First-principles data

With the RPA on a reaction (on r2SCAN's orbitals), we obtain for NbRe2Rh5 (Pmmn) (reaction: uptake_S) an energy released on reaction with solid S (RPA) of 0.98 eV per S atom.